First-principles data

| formula | symmetry | method | result |
|---|---|---|---|
| Ca2Au3 | #164 | DFT (PBEsol) | electronic density of states near the Fermi level (within about 0.2 eV) 0.343 states/eV per atom; polycrystalline shear modulus in the Voigt-Reuss-Hill approximation 9.71 GPa; aggregate Young's modulus Y (VRH) 27.46 GPa; c11 69.10 GPa; c12 55.15 GPa; c13 34.36 GPa |
| HfTi2N2 | #71 | vdW-DF3-opt2 | electronic density of states near the Fermi level (within about 0.2 eV) 0.402 states/eV per atom |